Computed values

| compound | symmetry | theory | cell volume per atom [Å3/atom] |
|---|---|---|---|
| orthorhombic LiSr2Ge6 | #38 | r2SCAN | 22.4 |
| CsIn2As2 | I4/mmm | PBE | 34.1 |
| monoclinic TaSeS | #6 | r2SCAN | 22.0 |
| triclinic Ac2MgSi3O10 | #2 | r2SCAN | 12.2 |
| CaCeSi4 | P6/mmm | r2SCAN | 19.9 |
| tetragonal RbTaOCl4 | #75 | r²SCANh | 27.1 |
| rhombohedral Li3CrF6 | #146 | r²SCAN+U | 9.7 |
| Li7BaZn | P4/mmm | r2SCAN | 24.7 |
| cubic NiSiP | #198 | r2SCAN | 14.0 |
| YNiB4 | Cmmm | LDA | 9.2 |
| monoclinic BSCl | #14 | r²SCAN+rVV10 | 17.4 |
| rhombohedral La2Th | #160 | r2SCAN | 35.3 |
| PmTmMg2 | Fm-3m | r2SCAN | 27.6 |
| orthorhombic CaMg2NiIn2 | #63 | r2SCAN | 22.4 |
| Na2ZnSn5 | I-42d | r2SCAN | 28.7 |
| hexagonal CsInO2 | #194 | r2SCAN | 17.0 |